Computed values

When monoclinic Sc2In4O9 (scandium indium oxide) (space group Cm, no. 8) is calculated with PBEsol, the energy of formation is -2.2 eV/atom.
We ran PBE on Mg4SnSi3N8 (space group P3m1) and found that its energy of formation is -0.7 eV/atom.
When half-Heusler MnNiSb (space group F-43m, no. 216) is calculated with PET-OMat-S (machine-learned potential), the energy of formation is -0.2 eV/atom.
When orthorhombic ordered Cd0.25Zn0.75S0.5Se0.5 (space group Cmm2, no. 35) is calculated with PBEsol, the energy of formation is -0.7 eV/atom.